First-principles data

HSE06 run on 4H-SiC (P63mc, #186), (B_C + Sc_Si) complex, 4H polytype, charge -1, spin 1/2, on the hexagonal site of C and the quasi-cubic site of Si, about Cs symmetry, nucleus: C with 4 Si at 1.87 to 1.89 Å, 2.97 Å from the atom with the most spin, mean of 2 alike finished: A_iso(¹³C) = 7.39 MHz, axial component b of the carbon-13 hyperfine tensor (A∥ = a + 2b) = 1.80 MHz, net spin within the atom's Voronoi cell = 0.014 electrons, local s-channel spin population (PAW-sphere projection) = 0.001 electrons, net p-electron spin within the atom's projector augmented-wave sphere = 0.007 electrons
DD-PBE0 on HSE06 geometries run on cubic diamond (C), (B_C + Mg_C) complex, charge 0, spin 1/2, about Cs symmetry, nucleus: C with 4 C at 1.53 to 1.55 Å, 2.33 Å from the atom with the most spin finished: A_iso(¹³C) = 26.4 MHz, axial component b of the carbon-13 hyperfine tensor (A∥ = a + 2b) = 4.91 MHz, net spin within the atom's Voronoi cell = 0.036 electrons